Calculated properties

tetragonal RuNiGe2 (P4/mmm), (110) face, 8.6 Å thick by DFT (PBEsol) => density of states within about 0.2 eV of the Fermi energy 0.654 states/eV per atom